DFT results

Calculations on the gas-phase ion-pair formation e⁻ + WPhCl5 → WPhCl4⁺ + Cl⁻ + e⁻ with B2GP-PLYP-D3(BJ)//ωB97X-D3(BJ) (remark: not checked against measurements) yield a minimum energy thermochemically required for the reaction at 0 K of 6.14 eV.

Calculations on the N interstitial in Si (spin state with total moment 0 μB for defect charge +1 and 1 μB for defect charge 0) with HSE06 + one-dimensional multiphonon theory (remark: such values missed their lab check badly, and real capture can be far faster) yield a direct MPE hole capture cross section at 300 K (initial charge 0) of 8e-19 cm², a direct MPE hole capture cross section at 150 K (initial charge 0) of 1.1e-19 cm², a direct MPE hole capture cross section at 450 K (initial charge 0) of 3.1e-18 cm², a nonradiative hole capture coefficient at 300 K, direct multiphonon emission, for a centre initially in charge state 0 of 1.2e-11 cm³/s and an activation energy of the hole capture cross section near 300 K for charge state 0 of 0.09 eV.

With LDA, we obtain for wz-GaN:Be,Si with 8.33% Be and 8.33% Si as percentages of all cation sites (cell and ions relaxed to zero stress, single Ga40Be4Si4N48 SQS cell) (remark: not checked against measurements) a thickness-mode electromechanical coupling coefficient kt² of 1.2 %.

Calculations on the aqueous cleavage of the Si-O bond of Si(OH)-O at a corner of the cube Si8O12, whose other corners bear H (a cluster model of SiO2) by HF with H3O⁺ (3 further explicit waters, etchant at 1 mol/L, its parts already together, associative path) with ωB97M-V/SMD//B3LYP-D4 (remark: this method missed its lab check) yield an overall free-energy barrier ΔG‡ (25 °C, largest climb from the reactants or any earlier minimum) of 85.3 kJ mol⁻¹ and a lg(k/s⁻¹) per bond from Eyring theory at 25 °C and c(preassociated etchant) = 1 mol/L of -2.1.